First-principles data

Calculations on Ba2I3Br (P-3m1) with DFT-PBEsol yield a min. optical phonon freq. at Γ (imag. as negative) of 29.96 cm-1.
With DFT-PBEsol, we obtain for HfSnSi2O8 (I-4m2) a min. optical phonon freq. at Γ (imag. as negative) of 134.5 cm-1, an average high-frequency dielectric constant of 3.975, a directionally averaged long-wavelength refractive index of 1.994 and an optical birefringence (extraordinary minus ordinary) of 0.036.
With DFT-PBEsol, we obtain for monoclinic Au2 Ba3 P4 (C2/m, #12) a min. optical phonon freq. at Γ (imag. as negative) of 51.24 cm-1.
Calculations on Mg2Sn5S5Se2 (R3m) with PET-OMAD-S (machine-learned potential) yield a min. optical phonon freq. at Γ (imag. as negative) of 34.15 cm-1.
Calculations on rhombohedral Al3 Ni1 W2 (R-3m, #166) with EAM (force field) (remark: doubtful: it relaxed to a cell whose proportions differ from the given one's by over 8%) yield a min. optical phonon freq. at Γ (imag. as negative) of 69.00 cm-1.
With DFT-PBEsol, we obtain for orthorhombic Ag2 Hf1 Rb2 Se4 (C222, #21) a min. optical phonon freq. at Γ (imag. as negative) of 33.33 cm-1, an average high-frequency dielectric constant of 5.291 and a directionally averaged long-wavelength refractive index of 2.300.
With rVV10, we obtain for triclinic C$_9$H$_7$N$_3$OSe (P-1, #2) a min. optical phonon freq. at Γ (imag. as negative) of 50.44 cm-1.
Calculations on monoclinic S3 Sb4 Te3 (Cm, #8) with PET-OMat-S+D3(BJ) (machine-learned potential) yield a min. optical phonon freq. at Γ (imag. as negative) of 39.70 cm-1.